{"compound": "bare monoclinic HfO2(001)", "system": "Si atom (in C3H9Si; bonded to 3 C, and to O of the surface) of reacted SiHMe3 (split into C3H9Si (on Hf and O) and H (on Hf)), coverage 0.95 per nm²", "method": "HSE06 ΔSCF on r²SCAN+rVV10 geometries", "remark": "not checked against measurements; the surface is metastable, as it has a lower form; other products may be lower", "core-level Si 2p3/2 binding-energy shift (relative to Si bonded to H and 3 C in gaseous SiHMe3) [eV]": 0.61}
{"compound": "Ge dangling bond backed by two Si and one Ge near the interface of SiO2 on relaxed Si0.5Ge0.5(001)", "system": "0.5 Å into the Si0.5Ge0.5 from interface 2, total charge +1, reaction: Ge-H → bare Ge + H in a nearby bond", "method": "r2SCAN", "remark": "one path at one site in one model; the products have a lower arrangement; the same calculation in HSE06 missed its lab check", "energy of the transition state relative to the final state [eV]": 0.54}
{"compound": "Q³ α-cristobalite SiO2(101) surface (4.9 SiOH nm⁻²)", "system": "band of the O-H stretch of OH bonded to Hf (the highest in wavenumber of 3 such; one mode per cell) at the reacting site before the step Hf-O-H* + SiH(NMe2)3 → Hf-O-SiH(NMe2)2* + HNMe2 (earlier: HfCl4 binds at O-H and loses Cl as HCl, then H2O replaces the grafted group's Cl with OH, releasing HCl (three times)), 1.6 nm² per periodic cell", "method": "PBEsol", "remark": "not checked against measurements; rough, from few k-points", "infrared band strength per cell, summed over the two in-plane axes [km/mol]": 78}
{"compound": "non-crystalline In-Ga oxide of metal composition In:Ga = 1:2", "system": "O atom (bonded to 1 In and 2 Ga; 2.95 Å from the defect) (the lower in shift of 2 such) at an O vacancy holding one H (charge +1; as H on metal; the missing O was bonded to 2 In and 1 Ga; nearest metals Ga at 1.9 Å, In at 2.7 Å, Ga at 3.0 Å, Ga at 3.2 Å and In at 3.2 Å)", "method": "r2SCAN", "remark": "not checked against measurements; a learned potential made the glass; without the cell's charged background, about 0.2 eV higher per unit of positive charge; with the core hole its sign may differ", "O 1s binding energy shift in the initial-state approximation, relative to the O mean in the pristine film [eV]": 0.28, "initial-state ΔBE(O 1s) vs. the same atom without the defect [eV]": 0.09}